1. orthorhombic Zr$_{5}$Ir in Cmmm, no. 65: r2SCAN+SOC formation energy -0.25 eV/atom
2. tetragonal YPt$_{2}$NiB in P4/mmm, no. 123: HSE06 hybrid DFT (remark: without LO-TO splitting) highest zone-center phonon 470 cm-1
3. Sc3HfAl2C2 in P3m1: DFT-LDA volume 16.5 Å³/atom
4. InGaAl4N3P3 in Cm, +1.5% uniaxial strain along [100]: r2SCAN-L calculated band gap 0.40 eV
5. cubic NbPt$_{2}$ in Fd$\bar{3}$m, no. 227: HSE12 calculated band gap 0.00 eV
6. trigonal KLiMgTe$_{2}$ in P3m1, no. 156: HSE06 hybrid DFT elastic constant C13 11.41 GPa, elastic constant C33 37.43 GPa, elastic constant C44 13.21 GPa, Poisson's ratio (Hill average) 0.251, longitudinal speed of sound in a polycrystal 3.478 km/s, transverse speed of sound in a polycrystal 2.006 km/s
7. tetragonal MgY$_{2}$Ag in P4mm, no. 99: LAK density of states within about 0.2 eV of the Fermi level 1.160 states/eV per atom, mean Fermi velocity 2.587 10⁵ m/s
8. hexagonal Y$_{3}$CuGa$_{2}$Al$_{3}$ in P$\bar{6}$2m, no. 189: HSE06 hybrid DFT calculated band gap 0.00 eV
9. In2Se5S in P1: r2SCAN+D3(BJ) volume 28.0 Å³/atom
10. HfZrS3Se in Pm: HSE06+D3 lowest optical phonon at the zone centre (negative if imaginary) 63.47 cm⁻¹
11. hexagonal ordered W$_{0.5}$Mo$_{0.5}$C in P$\bar{6}$, no. 174: optB86b-vdW volume 11.1 Å³/atom
12. hexagonal magnesium boronitride in P6$_{3}$/m, no. 176: DFT (PBEsol) (remark: doubtful) lattice thermal conductivity along the c axis at 300 K 13.46 W/(m K)
13. orthorhombic MgCaZn$_{3}$Te$_{5}$ in Imm2, no. 44: r2SCAN+D3(BJ) electron effective mass 0.17 m_e
14. orthorhombic ordered Si$_{0.5}$Ge$_{0.5}$Cl$_{2}$ in Pmn2$_{1}$, no. 31, +1% isotropic strain within the (100) plane: r2SCAN+D3(BJ) volume 29.0 Å³/atom
15. cubic Ca$_{2}$AlTaO$_{6}$ in Fm$\bar{3}$m, no. 225, at the lattice parameters of Sr$_{2}$AlTaO$_{6}$: DFT (PBEsol) lowest optical phonon at the zone centre (negative if imaginary) -182.7 cm⁻¹
16. monoclinic Nb$_{4}$VCrC$_{2}$N$_{4}$ in Cm, no. 8: DFT (PBEsol) formation energy -0.82 eV/atom